DFT results

Si4O5N2 glass, one Ar atom, TS at one cell's bottleneck, 7 Si/3 N/4 O ring, center 2.16 Å from nearest undisplaced glass atom, min. contact Ar–O 2.50 Å / r2SCAN+rVV10 (remark: a learned potential made the glass) / highest harmonic frequency of the guest (host atoms fixed) 320 cm^-1 / 2nd highest harmonic frequency of the guest (host atoms fixed) 200 cm^-1